Simulation summary

Task: estimate the DFT (LDA) result for AlPOS3 (No. 1).
Answer: E_form -1.21 eV atom⁻¹

Task: estimate the DFT-HSE06 result for Ba2Pd3Ga (No. 25).
Answer: E_form -0.69 eV atom⁻¹

Q: What does DFT (LDA) give for Ag2In2Se3S (No. 6) (remark: doubtful: it includes the strain energy of another functional's geometry)?
A: The E_form is -0.31 eV atom⁻¹.

Q: What does WC give for MgHgSe2 (C2/m) (remark: doubtful: it includes the strain energy of another functional's geometry)?
A: The E_form is -0.66 eV atom⁻¹.

Task: estimate the DFT-PBEsol result for LiLaNI (No. 160).
Answer: E_form -1.32 eV atom⁻¹

Q: What does MACE-MPA-0+D3(BJ) (machine-learned potential) give for RbLiSeO4 (F-43m)?
A: The E_form is -1.57 eV atom⁻¹.

Q: What does DFT-r2SCAN give for GaO (No. 71)?
A: The E_form is -1.72 eV atom⁻¹.

Q: What does DFT-r2SCAN give for ZnPdP (No. 216)?
A: The E_form is -0.25 eV atom⁻¹.

Task: estimate the SCAN result for CdGa2SiO6 (No. 146) (remark: doubtful: it includes the strain energy of another functional's geometry).
Answer: E_form -2.12 eV atom⁻¹

Task: estimate the DFT-PBEsol result for AgHgInSe3 (No. 8).
Answer: E_form -0.31 eV atom⁻¹

Task: estimate the DFT-r2SCAN result for LaLu2Ga2 (No. 139).
Answer: E_form -0.54 eV atom⁻¹

Q: What does PET-OMAD-S (machine-learned potential) give for MoW3Se12 (No. 148)?
A: The E_form is -0.18 eV atom⁻¹.

Task: estimate the DFT (LDA) result for SrIn2O4 (Ama2) (remark: doubtful: it includes the strain energy of another functional's geometry).
Answer: E_form -2.04 eV atom⁻¹

Q: What does SG4 give for Lu2In (No. 194)?
A: The E_form is -0.36 eV atom⁻¹.

Task: estimate the LAK result for Sr2Ni3P4 (No. 115) (remark: doubtful: it includes the strain energy of another functional's geometry).
Answer: E_form -0.69 eV atom⁻¹

Task: estimate the DFT-r2SCAN result for CuAgPb2N2O2 (No. 6).
Answer: E_form 0.14 eV atom⁻¹

Task: estimate the SOGGA result for Ge11Sn5 (No. 156) (remark: doubtful: it includes the strain energy of another functional's geometry).
Answer: E_form 0.09 eV atom⁻¹

Q: What does optB88-vdW give for NbV2Al3 (No. 12)?
A: The E_form is -0.25 eV atom⁻¹.

Task: estimate the optB88-vdW result for SrCu2SiS4 (No. 121) (remark: doubtful: it includes the strain energy of another functional's geometry).
Answer: E_form -1.05 eV atom⁻¹

Q: What does OFR2 give for GaZrCN (No. 160)?
A: The E_form is -0.51 eV atom⁻¹.

Task: estimate the DFT-PBEsol result for AgGaSe2 (No. 115).
Answer: E_form -0.38 eV atom⁻¹
Experimentally, AgGaSe2 (I-42d) has a formation enthalpy of -239.4 kJ/mol (298 K, EMF).

Q: What does DFT-PBEsol give for In4GaSb3Te3 (No. 25)?
A: The E_form is -0.15 eV atom⁻¹.

Q: What does DFT-r2SCAN give for GaAl4As2Sb3 (No. 119)?
A: The E_form is -0.33 eV atom⁻¹.

Task: estimate the DFT-PBEsol result for RbKCsTiOF5 (No. 44).
Answer: E_form -2.98 eV atom⁻¹